Calculated properties

thermal ALD of TaN on N-terminated ε-TaN(10-11) from Ta(CH3)3Cl2, then H2, then NH3, doses: 10 Pa for 2 s then 100 Pa for 10 s then 100 Pa for 10 s, with 5 s purges; a mean-field microkinetic model on r²SCAN+rVV10//rev-vdW-DF2 (worse than guessing on published processes) (remark: this model missed its lab check; the model lacks some of a nitride's states, so a lack of growth may be false; growth from the precursor alone may be false; the model has no sink for the precursor's carbon, so any that stays limits growth; self-limited growth, off the film's composition; the amount may depend on the film's assumed reach); net N atom uptake per ALD cycle at 400 °C: 4.3 atoms/nm²; net Ta atom uptake per ALD cycle at 400 °C: 2.8 atoms/nm²